When an O atom (bonded to 3 In; 3.04 Å from the defect) at an O vacancy holding two H (charge 0; as two H on metals; the missing O was bonded to 3 In; nearest metals In at 2.2 Å, In at 2.3 Å, In at 2.4 Å, In at 3.2 Å and In at 3.2 Å) in amorphous In2O3 is calculated with r2SCAN meta-GGA (remark: such values missed their lab check; a learned potential made the glass), the quadrupole coupling C_Q of ¹⁷O is -3.39 MHz and the field-gradient asymmetry η is 0.50.